Calculated properties

Compound & Symmetry & Theory & Remark & ΔE$_{f}$ [eV atom⁻¹] \\
\hline
AlO$_{6}$ScY$_{2}$ & R3 & DFT-PBE & - & -3.34 \\
AlLiZn & P4mm & DFT-PBEsol & - & 0.01 \\
AgFe$_{5}$Ni$_{4}$Pt$_{2}$ & Pmm2 & DFT-PBEsol & - & -0.02 \\
Ru2IrNiSi8 & P2/m & DFT-r2SCAN & - & -0.36 \\
OsIrS4 & P2/m & DFT-r2SCAN & doubtful: it includes the strain energy of another functional's geometry & -0.24 \\
AuInSb$_{2}$ & P$\bar{4}$m2 & MACE-MPA-0 (machine-learned potential) & - & 0.01 \\
Hg4SeTe3 & R3m & DFT-PBE & - & -0.15 \\
N$_{8}$Si$_{3}$Zr$_{3}$ & P$\bar{6}$ & DFT-r2SCAN & doubtful: it includes the strain energy of another functional's geometry & -1.31 \\